First-principles data

AgGa₃HgSb₄ (space group P-43m) by r²SCAN+rVV10 → formation energy 0.04 eV per atom
CaCr6Sn (space group P21/m) by DFT (r2SCAN) → density 5.57 g/cm³, energy above competing phases 63 meV/atom, cohesive energy 3.41 eV/atom, states at Fermi level 0.18 per eV per atom
GaInN₄Zn₃ (space group P6₃cm) by DFT (r2SCAN) → calculated least direct gap 0.06 eV
FMoO₄Sc (space group Pnma) by hybrid DFT (HSE06) → volume 18.5 Å³ per atom
beta-manganese dioxide by hybrid DFT (HSE06) → magnetic moment 0.00 μB per atom
CoO₃Sb (space group P2₁/c) by r²SCAN+U+rVV10 → volume 12.3 Å³ per atom
Bi₆Ca₅Cl₆NiO₁₂ (space group Amm2) by hybrid DFT (HSE06) → calculated band gap 3.68 eV
CoGa₂Pd (space group Fm-3m), double counting: fixed, bands: pbesol, kelvin: 600 by PBEsol+DMFT at 600 K with a fixed double counting → magnetic ions' share of the states at the poorer edge of the gap by DMFT, taken as 0 if there is no gap or a wide band sets it 0.00 %
Fe4Rh3Pd (space group Im-3m), (110) surface by DFT (r2SCAN) → surface energy 1.94 J/m²
GeP₂Sr₅ (space group P2₁/c) by DFT (r2SCAN) → formation energy -1.03 eV per atom
BaYO(BO3) (space group Ama2) by DFT (r2SCAN) → volume 14.5 Å³ per atom
AsNbPV (space group P2₁/m), (011) slab by DFT (r2SCAN) → work function 4.85 eV
VGe (space group P213) by r²SCAN+DMFT at 600 K with a fixed double counting → magnetic ions' share of the states at the poorer edge of the gap by DMFT, taken as 0 if there is no gap or a wide band sets it 0.00 %
Mn2IrAl (space group Pm) by DFT (r2SCAN) → volume 14.0 Å³ per atom
MgGa6GeAs8 (space group F-43m), (110) surface by DFT (r2SCAN) → ionization energy 4.90 eV
Fe₃Ni₂Te₃ (space group Cmcm) by DFT (r2SCAN) → density 7.76 g/cm³, energy above competing phases 294 meV/atom, cohesive energy 3.62 eV/atom, states at Fermi level 0.51 per eV per atom